r2SCAN gives a Ga atom (bonded to 4 O; 2.64 Å from the defect) at an O vacancy (charge +2; the missing O was bonded to 3 Ga and 1 Zn; nearest metals Zn at 2.3 Å, Ga at 2.4 Å, Ga at 2.5 Å, Ga at 2.6 Å and Ga at 3.2 Å) in a-GaZnO (Ga:Zn = 5:1) (remark: not checked against measurements; a learned potential made the glass; includes a lasting rearrangement of the glass; without the cell's charged background, about 0.2 eV higher per unit of positive charge; with the core hole its sign may differ) an initial-state Ga 1s binding-energy shift (relative to its element's mean in the defect-free film) of 0.31 eV and an initial-state Ga 1s binding-energy shift (relative to the same atom without the defect) of 0.13 eV.
r2SCAN predicts that a Ga atom (bonded to 4 O; 3.87 Å from the defect) at an O vacancy (charge 0; the missing O was bonded to 1 In and 2 Ga; nearest metals Ga at 1.4 Å, In at 1.7 Å, Ga at 2.6 Å, Ga at 3.5 Å and Ga at 3.5 Å) in a-InGaO (In:Ga = 1:5) (remark: not checked against measurements; a learned potential made the glass; includes a lasting rearrangement of the glass; with the core hole its sign may differ) has an initial-state Ga 1s binding-energy shift (relative to its element's mean in the defect-free film) of 0.16 eV and an initial-state Ga 1s binding-energy shift (relative to the same atom without the defect) of 0.06 eV.
r2SCAN predicts that a Ga atom (bonded to 5 O; 3.71 Å from the defect) at interstitial H (charge -1; as H on metal; nearest metals Ga at 1.6 Å, Ga at 1.8 Å, Ga at 2.8 Å, Ga at 2.8 Å and Ga at 3.0 Å) in a-Ga₂O₃ (remark: not checked against measurements; a learned potential made the glass; usually not the lowest form at this charge; includes a lasting rearrangement of the glass; without the cell's charged background, about 0.2 eV higher per unit of positive charge; with the core hole its sign may differ) has an initial-state Ga 1s binding-energy shift (relative to its element's mean in the defect-free film) of -0.07 eV and an initial-state Ga 1s binding-energy shift (relative to the same atom without the defect) of 0.03 eV.
r2SCAN predicts that a Ga atom (bonded to 4 O; 3.16 Å from the defect) at interstitial H (charge +1; as a hydroxyl; nearest metals Ga at 2.4 Å, In at 2.6 Å, Ga at 3.1 Å, Ga at 3.2 Å and In at 3.2 Å) in amorphous In-Ga oxide (In:Ga = 1:2) (remark: not checked against measurements; a learned potential made the glass; includes a lasting rearrangement of the glass; without the cell's charged background, about 0.2 eV higher per unit of positive charge; with the core hole its sign may differ) has an initial-state Ga 1s binding-energy shift (relative to its element's mean in the defect-free film) of -0.06 eV and an initial-state Ga 1s binding-energy shift (relative to the same atom without the defect) of 0.10 eV.
r2SCAN gives a Ga atom (bonded to 4 O; 2.97 Å from the defect) at an O vacancy (charge 0; the missing O was bonded to 1 Ga and 3 Zn; nearest metals Zn at 1.6 Å, Ga at 1.6 Å, Zn at 1.8 Å, Ga at 3.0 Å and Zn at 3.0 Å) in a-GaZnO (Ga:Zn = 1:1) (remark: not checked against measurements; a learned potential made the glass; with the core hole its sign may differ) an initial-state Ga 1s binding-energy shift (relative to its element's mean in the defect-free film) of -0.18 eV and an initial-state Ga 1s binding-energy shift (relative to the same atom without the defect) of -0.10 eV.
r2SCAN predicts that a Ga atom (bonded to 5 O; 3.13 Å from the defect) at an O vacancy holding one H (charge -1; as H on metal; the missing O was bonded to 3 In and 1 Ga; nearest metals In at 1.9 Å, In at 2.0 Å, Ga at 2.1 Å, In at 2.7 Å and Ga at 3.7 Å) in a-InGaO (In:Ga = 3:1) (remark: not checked against measurements; a learned potential made the glass; it may ionize in a larger cell; metals trap two of the electrons, and in HSE06 such forms are almost never as stable as charge +1; without the cell's charged background, about 0.2 eV higher per unit of positive charge; with the core hole its sign may differ) has an initial-state Ga 1s binding-energy shift (relative to its element's mean in the defect-free film) of -0.37 eV and an initial-state Ga 1s binding-energy shift (relative to the same atom without the defect) of -0.02 eV.
r2SCAN predicts that a Ga atom (bonded to 4 O; 3.78 Å from the defect) at interstitial H (charge -1; as H on metal; nearest metals Ga at 1.7 Å, Ga at 1.8 Å, Zn at 2.7 Å, Zn at 3.0 Å and Ga at 3.1 Å) in amorphous Ga-Zn oxide (Ga:Zn = 2:1) (remark: not checked against measurements; a learned potential made the glass; usually not the lowest form at this charge; without the cell's charged background, about 0.2 eV higher per unit of positive charge; with the core hole its sign may differ) has an initial-state Ga 1s binding-energy shift (relative to its element's mean in the defect-free film) of 0.09 eV and an initial-state Ga 1s binding-energy shift (relative to the same atom without the defect) of -0.12 eV.
r2SCAN predicts that a Ga atom (bonded to 4 O; 2.52 Å from the defect) at interstitial H (charge -1; as a hydroxyl; nearest metals Ga at 2.5 Å, In at 2.7 Å, In at 2.8 Å, In at 3.2 Å and Ga at 3.2 Å) in amorphous oxide with a metal composition of In:Ga:Zn = 1:4:1 (remark: not checked against measurements; a learned potential made the glass; metals trap two of the electrons, and in HSE06 such forms are almost never as stable as charge +1; without the cell's charged background, about 0.2 eV higher per unit of positive charge; with the core hole its sign may differ) has an initial-state Ga 1s binding-energy shift (relative to its element's mean in the defect-free film) of -0.05 eV and an initial-state Ga 1s binding-energy shift (relative to the same atom without the defect) of -0.02 eV.